Nb4AlC3 (P63/mmc), Cd substituting for Al, 16.7% Cd | DFT (r2SCAN) | a: 3.143 Å | length of lattice vector c: 24.42 Å | ⟨d_NN⟩ (dopant site, 12-fold coordination): 3.054 Å | relative change in volume per atom: 0.658 %
TaWMo₂C₄ (P3m1, trigonal), N_C defect (next to 3 Ta and 3 W), 1 out of 16 | DFT (r2SCAN) | a: 2.935 Å | length of lattice vector c: 11.36 Å | ⟨d_NN⟩ (dopant site, 6-fold coordination): 2.227 Å | relative change in volume per atom: -0.349 %
Bi₂Sb₄Se₃Te₆ (P1, triclinic), As_Se defect (next to 1 Bi and 5 Sb), 1 out of 6 | r2SCAN+D3(BJ) | a: 4.203 Å | unit-cell parameter b: 10.44 Å | length of lattice vector c: 11.17 Å | ⟨d_NN⟩ (dopant site, 6-fold coordination): 2.948 Å | relative change in volume per atom: -1.470 %
InSnBi (F4̄3m, cubic), Hg_In defect, 1 out of 8 | DFT (r2SCAN) | a: 7.396 Å | ⟨d_NN⟩ (dopant site, 4-fold coordination): 3.150 Å | relative change in volume per atom: -0.495 %
PdNi₄Cu₃ (P2/c, monoclinic), Zn_Cu defect (site 1 of 2), 1 out of 12 | DFT (r2SCAN) | a: 4.354 Å | unit-cell parameter b: 5.140 Å | length of lattice vector c: 8.388 Å | ⟨d_NN⟩ (dopant site, 12-fold coordination): 2.548 Å | relative change in volume per atom: 0.351 %
Cd₄HgZnTe₆ (R3, rhombohedral), Bi_Te defect (next to 4 Cd), 1 out of 12 | DFT (r2SCAN) | a: 7.905 Å | length of lattice vector c: 22.78 Å | ⟨d_NN⟩ (dopant site, 4-fold coordination): 2.845 Å | relative change in volume per atom: 0.436 %
MgHgZnS₃ (C2, monoclinic) | DFT (r2SCAN) | a: 5.640 Å | unit-cell parameter b: 17.05 Å | length of lattice vector c: 3.983 Å
SrCuSi₃ (I4mm, tetragonal), In_Si defect (5-fold site), 1 out of 27 | DFT (r2SCAN) | a: 4.282 Å | length of lattice vector c: 9.936 Å | ⟨d_NN⟩ (dopant site, 5-fold coordination): 2.732 Å | relative change in volume per atom: 1.703 %
Ti3Nb13 (Amm2), Hf substituting for Ti (next to 12 Nb and 2 Ti), 1 in 6 | DFT (r2SCAN) | a: 6.625 Å | unit-cell parameter b: 9.333 Å | length of lattice vector c: 9.320 Å | ⟨d_NN⟩ (dopant site, 14-fold coordination): 3.095 Å | relative change in volume per atom: 0.849 %
SrTa₄O₁₁ (P6₃22, hexagonal), Ca_Ta defect (site 2 of 2), 1 out of 8 | DFT (PBEsol) | a: 6.363 Å | length of lattice vector c: 12.46 Å | ⟨d_NN⟩ (dopant site, 6-fold coordination): 2.235 Å | relative change in volume per atom: 3.644 %
ordered Sn₀.₇₅Ge₀.₂₅SSe, N_S defect (site 3 of 4) in a sheet, 1 out of 12 | DFT (r2SCAN) | a: 3.638 Å | unit-cell parameter b: 12.74 Å | distance between the outermost atomic planes: 3.475 Å | ⟨d_NN⟩ (dopant site, 3-fold coordination): 2.113 Å | per-atom area change ΔA/A_0: -1.947 %
TaMoRu₃Pt₃ (P6̄m2, hexagonal), Fe_Ru defect, 1 out of 9 | DFT (r2SCAN) | a: 5.543 Å | length of lattice vector c: 4.420 Å | ⟨d_NN⟩ (dopant site, 12-fold coordination): 2.745 Å | relative change in volume per atom: -0.225 %